AlMe2Cl adsorbed on fluorinated bixbyite In2O3(111), with 3.4 bridging F per nm², coverage 0.56 per nm², intact by RPA@PBEsol//r2SCAN+rVV10 (remark: not checked against measurements; counts from the monomer, though the vapour can be largely dimers; at best metastable, as a reacted form is lower in r2SCAN+rVV10) -> adsorption energy (negative if bound) -2.07 eV
unsupported (100) thin film of β-phase (C2/m) Ga₂O₃ with a thickness of 6 cation layers, indexed on a 12.2 × 3.0 × 5.8 Å cell, 2×1 cell, with 1 NH3 taken up on each face per 35 Å² cell by r2SCAN+rVV10 (remark: the same calculation in HSE06 missed its lab check; sensitive to the arrangement of H; the k-mesh can miss a band edge) -> ionisation energy I from bulk Ev (mean of top and bottom faces) 4.69 eV
Ru(0001) surface with a 1/4 ML p(2×2) oxygen adlayer in hcp hollow sites, surface Ru atom (bonded to 9 Ru, and to Ge of the adsorbate; 1.2 Å below the adsorbate-free surface's top heavy atom) beside reacted GeCl4 (split into Cl2Ge (on O and Ru) and 2 × Cl (on Ru)), coverage 0.99 per nm² by r2SCAN on r2SCAN+rVV10 geometries (remark: other products may be lower) -> net Bader charge of the ruthenium atom in the ground state -0.10 e, Bader charge on Ru in the core-hole state, including the charge of the hole -0.41 e
amorphous InGaZnO4 (cooled at 270 K/ps), In atom (bonded to 5 O; 2.57 Å from the defect) at interstitial H (charge +1; as a hydroxyl; nearest metals In at 2.6 Å, In at 2.7 Å, In at 2.8 Å, Ga at 2.8 Å and Zn at 2.9 Å) by HSE06 on r2SCAN geometries (remark: such values missed their lab check, which had only other elements; a learned potential made the glass; includes a lasting rearrangement of the glass) -> nuclear quadrupole interaction constant C_Q(¹¹⁵In) -175 MHz
AlHCl on Ir(111) by r2SCAN+rVV10//rev-vdW-DF2 (remark: the same calculation in rev-vdW-DF2 missed its lab check; a bond is so stretched that an adsorbate may be little more than its pieces) -> ΔEf vs. Al(s) and HCl(g) -4.15 eV
AlSb in F4̄3m, no. 216, nitrogen at the antimony position (N_Sb), neutral by DFT (r2SCAN) -> off-center displacement of N 0.00 Å
SiC in F-43m, Hf on Si's site at the antiphase boundary on (110), after sliding sideways from the ideal structure, charge 0 by HSE06 on r2SCAN geometries (remark: not checked against measurements; the reference site may not be converged) -> ΔE_seg (site adjacent to the fault plane, nearest position, negative = segregation favored) 0.680 eV, segregation energy at the lowest-energy site near the fault (negative = bound) -0.467 eV
Zn/Si co-substituted wurtzite AlN with cation-site fractions of 8.33% Zn and 8.33% Si, stress-free, one quasi-random Al40Zn4Si4N48 cell, single domain by hybrid DFT (HSE06) (remark: not checked against measurements) -> elastic stiffness constant C11 395 GPa, elastic stiffness constant C12 139 GPa, elastic stiffness constant C13 109 GPa, elastic stiffness constant C33 376 GPa, elastic stiffness constant C44 117 GPa
the Σ29 (520)[001] symmetric tilt grain boundary in fcc Au by DFT (r2SCAN) (remark: may depend on the cell's size) -> maximum interstitial hole radius (hole center to nearest nucleus) 2.28 Å
amorphous Al₂O₃ surface at a coverage of 7.2 F atoms per nm², surface Al atom (bonded to 2 F and 2 O, and to O of the adsorbate; 1.2 Å below the adsorbate-free surface's top heavy atom) beside adsorbed atomic O, coverage 0.90 per nm² by r2SCAN ΔSCF on r2SCAN+rVV10 geometries (remark: its lab check passed, but had no case like this; one small patch, and a learned potential made the glass; the surface is metastable, as it has a lower form; a bond of the surface opens) -> ΔBE(Al 2p3/2) vs. the substrate peak -0.62 eV, ΔBE_initial(Al 2p3/2) vs. substrate peak -1.09 eV, Al 2p3/2 XPS shift due to final-state effects, measured from the substrate's own peak 0.47 eV
NbSi₂ (101̄1) surface in P6₄22, no. 181, outer planes as cut: Si/Si/Si/NbSi at depths of 0.0/0.1/0.7/1.2 Å by rev-vdW-DF2 (remark: not checked against measurements) -> specific surface energy (at mid-range chemical potentials) 2.19 J m-2, specific surface energy (Si-poor limit) 2.26 J m-2, specific surface energy (Si-rich limit) 2.11 J m-2
the reaction CH3CHCH* → CH3CCH* + H* on Al/Ni-terminated NiAl(110) by optB88-vdW//rev-vdW-DF2 (remark: not checked against measurements) -> reaction energy for separately adsorbed reactants and products -0.23 eV